Compound, Symmetry, System, experiment, Theory, Calculated VBM–CBM gap [eV]
beta-MoGe2, "I4/mmm, #139", -, "MoGe2 (phase not stated): band gap = 0 eV (metallic, no gap)", SCAN, 0.0
LaRh2Si2C, I4/mmm, on the lattice of LaRh2Si2N, -, LDA, 0.0
spinel CdIn2O4, "Fd-3m, #227", -, -, DSH, 3.5
Ca2Ga2Al2Se7S, "Pm, #6", -, -, HSE, 2.0